Computed values

Crystal & Functional & Result \\
\hline
Bi(0001) on TiO2(101) (rutile structure) & r2SCAN+rVV10 with HSE06 band edges & electron barrier 0.476 eV \\
vertical MoSi$_{2}$N$_{4}$/GaS heterostructure of monolayers & HSE06 with r2SCAN's spin-orbit shift & theoretical lower sheet's gap 3.30 eV; theoretical upper sheet's gap 2.40 eV \\